{"formula": "Ge3Se2I2", "sg": "R-3m", "xc": "r2SCAN+rVV10", "volume per atom [Å3/atom]": 27.2}
{"formula": "Ru7B3", "sg": "P6_3mc", "xc": "r²SCAN", "mass per unit volume [g cm⁻³]": 10.84, "energy above the convex hull of competing phases [meV atom⁻¹]": 72, "cohesive energy (E_coh) [eV per atom]": 6.41, "Fermi-level density of states [per eV per atom]": 0.81, "experiment": "density = 10.789 g/cm³ (X-ray)"}
{"formula": "lithium niobate-type ZnGeO3", "xc": "r²SCAN", "enthalpy of formation [eV per atom]": -1.69}
{"formula": "hexagonal Ni3N", "case": "(0001) facet, no spin", "xc": "r²SCAN", "specific surface energy [J m-2]": 2.01}